Computed values

Q: What does PBEsol+DMFT give for Pd substituting for Ni in Mg3NiO4 (Pm-3m, No. 221) (1 in every 8 substituted)?
A: The largest lasting moment of a d shell in the paramagnet is 1.876 μB and the largest instantaneous moment of a d shell is 1.908 μB.